Simulation summary

Q: What does PBEsol give for Li on the Al site in D0c AlPt3 (1 in 8) (remark: doubtful: the cells may differ in a second way, such as a distortion that only some of them made, so their differences needn't come from the stated change)?
A: The DOS within ~0.4 eV of EF is 0.611 states/eV per atom.